Calculated properties

We ran r2SCAN on tetragonal NbAlO4 (space group I-4m2) and found that its lattice constant a is 3.803 Å and its lattice constant c is 9.463 Å.

We ran SevenNet-l3i5 (machine-learned potential) on the orthorhombic ordered Sn0.5Ge0.5O2(010) surface (space group P21212) (film 7.7 angstroms in thickness) and found that its surface energy is 1.09 J/m2.

We ran PBE on cubic Sn2CaSrO6 (space group Fm-3m) and found that its bulk modulus is 145 GPa.

When the orthorhombic Pb3SSe2(010) surface (space group Immm) (film 6.0 angstroms in thickness) is calculated with r²SCAN+rVV10 (remark: doubtful: it includes the strain energy of another functional's geometry), the surface energy is 0.27 J/m2.

We ran optB88-vdW on an As_{Se} center in trigonal ReMoS3Se (space group P3m1) (1-in-4 replacement) (remark: doubtful: it includes the strain energy of another functional's geometry) and found that its substitution energy is -0.40 eV.

When rhombohedral NbSiC2 (space group R3m) is calculated with PBEsol, the lattice constant a is 3.185 Å and the lattice constant c is 16.57 Å.

We ran HSE06 on the hexagonal CaKCO3F(11-20) surface (space group P-6m2) (film 5.2 angstroms in thickness) and found that its electron affinity is 1.47 eV.

We ran PET-OMAD-S (machine-learned potential) on cubic CdZn3Li4As4 (space group P-43m) and found that its volume is 17.7 Å³/atom.

When a V_{P}^{0} center in GaP (supercell of 32 atoms) is calculated with PBEsol (remark: doubtful), the net spin moment of the cell is 0.330 μB and the largest spin moment on one atom is 0.025 μB.

When P substituting for C in a sheet of C (1 in 32) is calculated with PBEsol, the net spin moment of the cell is 1 μB.

We ran PBE on the vacancy-ordered double perovskite WRb2Cl6(111) surface (film 5.7 angstroms in thickness) and found that its work function is 3.94 eV.

When the cubic Ru2NbTi(110) surface (space group Fm-3m) (film 6.6 angstroms in thickness) is calculated with r2SCAN, the work function is 4.55 eV.

We ran PET-MAD-S 1.6+D3(BJ) (machine-learned potential) on trigonal ordered Mg0.75Zn0.25I2 (space group P-3m1) and found that its bulk modulus is 18 GPa.

When tetragonal ordered Hf0.25Ti0.75N (space group P4/mmm) is calculated with PBE, the volume is 10.2 Å³/atom.

When rhombohedral Al2InBSb4 (space group R3m) is calculated with LDA, the volume is 26.9 Å³/atom.

We ran SevenNet-l3i5 (machine-learned potential) on a F_{O} center in bixbyite Ga2O3 (1-in-24 replacement) and found that its substitution energy is 0.24 eV.

When the monoclinic ordered ZnS0.75Se0.25(010) surface (space group Cm) (film 3.8 angstroms in thickness) is calculated with PBE0@PBE, the calculated band gap is 4.91 eV.

We ran rev-vdW-DF2 on a neutral Al vacancy (site 5 of 5) in NbMoAl10 (space group P312) (36-atom cell) and found that its density of states within about 0.4 eV of the Fermi level is 0.500 states/eV per atom.

We ran PBE on SnPbC2Si12 (space group R3m) and found that its density is 3.700 g/cm³, its mean distance to the nearest neighbour is 2.181 Å, its lattice constant a is 7.539 Å, its lattice constant c is 18.79 Å, its mean distance from Sn to its 4 nearest neighbours is 2.465 Å and its mean distance from Pb to its 4 nearest neighbours is 2.527 Å.

When a V_{Au}^{0} center in L21 AlAu2Mn (32-atom host supercell, chemical potentials taken from the elemental phases) is calculated with PET-OMat-S (machine-learned potential), the defect formation energy is 0.89 eV.

When rhombohedral Zn4CdS3Te2 (space group R3m) is calculated with PBE, the mean electron mass is 0.10 m_e.

When orthorhombic Al4TaTi (space group Amm2) is calculated with PBE, the density of states within about 0.2 eV of the Fermi level is 0.417 states/eV per atom.

We ran LDA on a freestanding sheet of monoclinic SnVSe4 (space group C2/m) (thickness of 2 layers) and found that its density of states within about 0.2 eV of the Fermi level is 0.481 states/eV per atom and its largest spin moment on one atom is 0.130 μB.

When tetragonal WGeSi (space group I4mm) is calculated with PBE (remark: without LO-TO splitting), the top optical phonon is 362 cm-1.